Calculated properties

| compound | symmetry | method | energy spacing of the two uppermost valence bands [eV] |
|---|---|---|---|
| PbHfF6 | #67 | r²SCAN | 0.46 |
| CsZnPO4 | #62 | r²SCAN | 0.00 |
| SrZnO2 | #62 | r²SCAN | 0.00 |
| CsK2BAs2 | #15 | r²SCAN+rVV10 | 0.13 |
| NdPS4 | #142 | r²SCAN | 0.00 |
| RbClF2 | #194 | r²SCAN | 0.00 |
| CaMg2WN4 | #31 | r²SCAN | 0.00 |
| Cs2PbGeO4 | Pmmn | r²SCAN | 0.00 |